Simulation summary

Q: What does HSE give for monoclinic Au1 Nb1 S3 (space group P2_1/m, no. 11)?
A: The calculated monolayer energy gap is 0.77 eV.

Task: estimate the r²SCAN+rVV10 result for Sc(IO3)3 (space group R-3).
Answer: calculated monolayer energy gap 4.68 eV, calculated minimum vertical band gap of the free-standing layer 4.72 eV and calculated single-layer band gap including spin-orbit interaction 4.61 eV

Q: What does HSE give for LaHBrCl (space group R3m)?
A: The calculated monolayer energy gap is 5.44 eV.

Q: What does r²SCAN+rVV10 give for monoclinic Ir1 Ni1 Se4 (space group P2/m, no. 10)?
A: The calculated monolayer energy gap is 0.00 eV.

Task: estimate the r²SCAN+rVV10 result for triclinic Ca1 P15 (space group P-1, no. 2).
Answer: calculated monolayer energy gap 0.00 eV

Task: estimate the HSE result for monoclinic Ge1 Rh1 S3 (space group C2/m, no. 12).
Answer: calculated monolayer energy gap 1.38 eV

Q: What does r²SCAN+rVV10 give for monoclinic As1 P3 (space group Cm, no. 8)?
A: The calculated monolayer energy gap is 2.02 eV and the calculated minimum vertical band gap of the free-standing layer is 2.14 eV.

Task: estimate the HSE result for monoclinic Br1 In2 S1 (space group C2/m, no. 12).
Answer: calculated monolayer energy gap 2.94 eV

Q: What does r²SCAN+rVV10 give for CuSO3 (space group C2/m)?
A: The calculated monolayer energy gap is 1.17 eV.

Q: What does HSE give for LiTl(IO3)4 (space group P-1)?
A: The calculated monolayer energy gap is 3.87 eV.

Q: What does HSE give for monoclinic C12H8Eu2N4O14 (space group C2/c, no. 15)?
A: The calculated monolayer energy gap is 2.51 eV.

Task: estimate the HSE result for trigonal Br2 Mn1 (space group P-3m1, no. 164).
Answer: calculated monolayer energy gap 4.12 eV

Q: What does r²SCAN+U+rVV10 give for triclinic Cl8 Ge2 Mn1 Tl1 (space group P-1, no. 2)?
A: The calculated monolayer energy gap is 1.10 eV, the calculated minimum vertical band gap of the free-standing layer is 1.11 eV and the calculated single-layer band gap including spin-orbit interaction is 1.10 eV.

Q: What does r²SCAN+rVV10 give for rhombohedral P (space group R-3m, no. 166)?
A: The calculated monolayer energy gap is 2.17 eV and the calculated minimum vertical band gap of the free-standing layer is 2.37 eV.

Task: estimate the HSE result for orthorhombic Al1 Po3 Sc1 (space group Ama2, no. 40).
Answer: calculated monolayer energy gap 1.00 eV

Task: estimate the HSE result for orthorhombic Ag1 Br3 Hg1 (space group Cmc2_1, no. 36).
Answer: calculated monolayer energy gap 2.32 eV

Q: What does HSE give for rhombohedral I2 S1 Sr2 (space group R-3m, no. 166)?
A: The calculated monolayer energy gap is 3.99 eV.

Q: What does r²SCAN+rVV10 give for orthorhombic Br1 Cr1 S1 (space group Pmmn, no. 59)?
A: The calculated monolayer energy gap is 1.12 eV and the calculated smallest monolayer direct gap within a single spin channel is 1.16 eV.

Task: estimate the HSE result for triclinic Ag2 Ba1 Br8 Ru1 (space group P-1, no. 2).
Answer: calculated monolayer energy gap 1.07 eV

Task: estimate the HSE result for monoclinic Mn1 Pt1 Te4 (space group C2/m, no. 12).
Answer: calculated monolayer energy gap 0.20 eV

Q: What does HSE give for orthorhombic Br2 Mo2 S1 (space group Cmcm, no. 63)?
A: The calculated monolayer energy gap is 1.81 eV.

Task: estimate the HSE result for orthorhombic Al1 Sb1 Se3 (space group Cmc2_1, no. 36).
Answer: calculated monolayer energy gap 2.26 eV

Q: What does HSE give for monoclinic Ge1 O3 Sn1 (space group P2_1/c, no. 14)?
A: The calculated monolayer energy gap is 3.40 eV.

Task: estimate the HSE result for WMoS4 (space group Amm2).
Answer: calculated monolayer energy gap 2.21 eV